DFT results

Calculations on a film with its surfaces parallel to the (001) planes of Fe2PdNi6 (about 7 Å thick (on the ordered crystal's own axes), with Pt for the outermost Ni) with HSE06 (remark: doubtful: the cells may be in different spin or electronic states, so their differences needn't come from the stated change) yield an average DOS within approximately ±0.2 eV of the Fermi level of 0.239 states/eV per atom, a spin polarization near E_F of -5.16 % and a maximum atom-resolved spin moment of 3.440 Bohr magnetons.
Calculations on the (100) facet of orthorhombic perovskite SrNbO3 (5.7 Å film) with HISS (remark: doubtful: it includes the strain energy of another functional's geometry) yield a γ_surf of 1.22 J m-2.
Calculations on LaMn2GeSi (I4mm) with r2SCAN (remark: doubtful) yield a frequency of the lowest Γ-point optical mode (negative values denote imaginary frequencies) of 127.4 cm^-1.
With r2SCAN, we obtain for neutral V_Ga (next to 2 N) in Ga4NP2Sb (Pmm2) (32-atom cell) an average DOS within approximately ±0.4 eV of the Fermi level of 0.114 states/eV per atom.
Calculations on Sc_Ti (3-fold site) in Hf2Ti3Al2C3 (R-3m) (1 in 12) with SevenNet-l3i5 (machine-learned potential) yield a substitution energy of 0.51 eV.
With r²SCAN+SOC, we obtain for Cd_Al in Sc3RhAl3Si2 (P-62m) (1 in 9) (remark: doubtful: it includes the strain energy of another functional's geometry) a substitution energy of 0.90 eV.
With HSE06, we obtain for PdSnTe4 (P21/c) a computed band gap of 0.00 eV.
Calculations on a film with its surfaces parallel to the (101) planes of WGe2 (about 12 Å thick, with Si for the outermost Ge) with PBEsol yield a workfunction of 5.06 eV.
With HSE06, we obtain for the (010) facet of YPt2In (P21/m) (6.5 Å film) (remark: doubtful: it includes the strain energy of another functional's geometry) a γ_surf of 1.35 J m-2.
Calculations on Ti2Pd2GaSb (I-42d) with HSE06 yield a computed band gap of 0.86 eV.
With PBEsol, we obtain for the (100) facet of Ir8Cu (I4/mmm) (8.1 Å film) an average DOS within approximately ±0.2 eV of the Fermi level of 1.294 states/eV per atom.
With MS0, we obtain for the (10-11) facet of Ba2Pt2Al (R-3m) (15.0 Å film) (remark: doubtful: it includes the strain energy of another functional's geometry) a γ_surf of 0.82 J m-2.
With r2SCAN, we obtain for the (11-20) facet of Sc4PtNi3 (R-3m) (11.2 Å film) a ⟨d_NN⟩ of 2.642 Å, a slab thickness d between the centres of the outermost atoms of 9.084 Å and a shortest interatomic contact of 2.523 Å.
With HISS, we obtain for a sheet of ScSb5Se6Te3 (Cm) (1 layer) a computed minimum vertical band gap of 1.553 eV.
With r2SCAN, we obtain for AlPt27Pd4 (Pm-3m) an average DOS within approximately ±0.4 eV of the Fermi level of 1.328 states/eV per atom.
With r2SCAN, we obtain for the (11-20) facet of Ag3Al4 (R-3m) (4.4 Å film) a slab thickness d between the centres of the outermost atoms of 2.887 Å.